[r²SCAN+rVV10 + transition-state theory with a kT/h prefactor] a Si dangling bond (backed by three C) near the interface of SiO2 on 4H-SiC(1-100), 0.2 Å into the 4H-SiC from interface 1, total charge 0, reaction: Si• + H2O → Si-OH + H (remark: one path at one site in one model; not checked against measurements): decadic logarithm of the forward rate constant in 1/s, corrected for zero-point energy, at 125 °C = 2.8, decadic logarithm of the forward rate constant in 1/s, corrected for zero-point energy, at 400 °C = 7.2
[r²SCAN on HSE06 geometries] theta-Al2O3 [C2/m], Ga on Al's site next to a vacancy of Al, charge -2, spin 1/2, on the Al site with 4 O at a mean 1.77 Å and the Al site with 4 O at a mean 1.77 Å, about C1 symmetry, nucleus: Al with 6 O at 1.84 to 2.05 Å, 1.89 Å from the atom with the most spin (remark: the isotropic part lacks core polarization): isotropic hyperfine parameter a for ²⁷Al = -25.1 MHz, axial part b of the aluminum-27 hyperfine interaction (A∥ = A_iso + 2b) = 1.03 MHz
[HISS] V_O + S near the interface of a-SiO₂ on a-InGaZnO₄, in the amorphous SiO₂, 0.3 Å away from interface 1 (remark: one site in one model; not checked against measurements): energy required to remove the S atom to a free neutral atom at fixed defect charge +1 = 2.56 eV, energy required to remove the S atom to a free neutral atom at fixed defect charge 0 = 4.30 eV, energy released on binding a free S atom, with the Fermi level at the conduction-band minimum of amorphous InGaZnO₄ = 4.30 eV
[binary-encounter-Bethe (BEB) theory on G0W0 levels//ωB97X-D3(BJ)] gaseous PCl2(OSiMe3), name: dichloro(trimethylsiloxy)phosphine (remark: not checked against measurements): electron energy at the peak of the ionisation cross section = 70 eV